Simulation summary

Calculations on the reaction Si-Si + H2O → Si-OH + H-Si of one molecule with one Si-Si bond in amorphous SiC:H with a hydrogen content of 42 at.% (simulation cell Si40C44H60) (at one 2.49 Å bond picked for a low product, with the attacked Si bonded to 1 H, 2 C and 1 Si, and the leaving Si to 3 C and 1 Si at angles of 98°, 107° and 135° to the bond, with the molecule beside it, before it reacts) with r2SCAN+rVV10 (remark: the glass is a bond-switching model) yield a net atomic charge on the attacked Si (Bader) of 2.14 e, an atoms-in-molecules (AIM) net charge of the leaving silicon of 1.84 e, a partial charge (Bader) on the molecule's O of -1.24 e and a Bader charge on the transferred H atom of 0.60 e.